Computed values

compound; system; method; result
gaseous Cu(hfac)(PF3); hfac: hexafluoroacetylacetonato; PBE0-D3(BJ); "Cu-O distance (centre to ligand) 1.942 Å; Cu-P distance (centre to ligand) 2.077 Å; intrinsic atomic orbital charge on the central Cu 0.69 e; Bader charge on the central Cu 0.65 e"
gaseous Cu(OMe)⁻; doublet, anion of: methoxocopper; ωB97X-D3(BJ); Cu-O distance 1.888 Å
the transition state of the gas-phase ligand exchange Cu(acac)2 + AlH(CH3)2 → CuH(acac) + Al(acac)(CH3)2; "doublet path, step 2 of 2; acac: acetylacetonate"; ωB97X-D3(BJ); "Cu-O distance (bond that the reaction breaks) 1.97 Å; Cu-O Mayer bond order (bond that the reaction breaks) 0.37; Al-H distance (bond that the reaction breaks) 1.79 Å; Al-H Mayer bond order (bond that the reaction breaks) 0.35; Cu-H distance (bond that the reaction forms) 1.58 Å; Cu-H Mayer bond order (bond that the reaction forms) 0.59"
the reactant complex of the gas-phase protolysis Cu(acac)2 + HCOOH → Cu(HCOO)(acac) + Hacac; "doublet; Hacac: acetylacetone (enol), acac: acetylacetonate"; ωB97X-D3(BJ); "Cu-O distance (bond that the reaction breaks) 1.94 Å; Cu-O Mayer bond order (bond that the reaction breaks) 1.02; H-O distance (bond that the reaction breaks) 1.00 Å; H-O Mayer bond order (bond that the reaction breaks) 0.89; Cu-O distance (bond that the reaction forms) 2.47 Å; Cu-O Mayer bond order (bond that the reaction forms) 0.10"
gaseous Cu(OMe); -; PBE0-D3(BJ); "Cu-O distance (centre to ligand) 1.766 Å; intrinsic atomic orbital charge on the central Cu 0.59 e; Bader charge on the central Cu 0.56 e"
gas-phase ligand exchange Cu(acac)2 + BH3 → CuH(acac) + BH2OC(CH3)(CHC(CH3)(O)); acac: acetylacetonate; ωB97X-D3(BJ); "Cu-O distance (reacting bond in the first reactant) 1.92 Å; Cu-O Mayer bond order (reacting bond in the first reactant) 1.16; Hirshfeld charge on the Cu in the first reactant 0.65 e; B-H distance (reacting bond in the second reactant) 1.20 Å; B-H Mayer bond order (reacting bond in the second reactant) 0.98; Hirshfeld charge on the B in the second reactant 0.18 e"
CuH(acac) + AlH₂(acac) product channel of the gas-phase Cu(acac)2 + AlH₃ reaction; acac: acetylacetonate; ωB97X-D3(BJ); "Cu-O distance (reacting bond in the first reactant) 1.92 Å; Cu-O Mayer bond order (reacting bond in the first reactant) 1.16; Hirshfeld charge on the Cu in the first reactant 0.65 e; Al-H distance (reacting bond in the second reactant) 1.59 Å; Al-H Mayer bond order (reacting bond in the second reactant) 0.95; Hirshfeld charge on the Al in the second reactant 0.49 e"